First-principles data

Task: estimate the GW (G0W0 from PBE) result for ordered In0.75Al0.25As (#8) (strained +2.25% in shear between [001] and [010]).
Answer: calculated min. direct gap 0.906 eV